Calculated properties

We ran r²SCAN+rVV10 on BaAg2SnS4 in I222 and found that its magnetic moment is 0.00 μB/atom.